First-principles data

## NbTeTi (No. 129)
rev-vdW-DF2 results
density of states within about 0.4 eV of the Fermi energy: 0.772 states/eV per atom

## ordered SrPd2Ge1.5Si0.5 (No. 115), point defect Pt(Pd) (site 3 of 3), 1/16 substitution
HSEsol results
density of states within about 0.4 eV of the Fermi energy: 0.412 states/eV per atom

## Al27Ir8Ta (No. 160), long dopant–dopant distance
HSE results
density of states within about 0.4 eV of the Fermi energy: 0.133 states/eV per atom

## Ag2In (No. 189)
OFR2 results
remark: doubtful: the k-mesh, or the interpolation on it, may be too coarse
density of states within about 0.4 eV of the Fermi energy: 0.282 states/eV per atom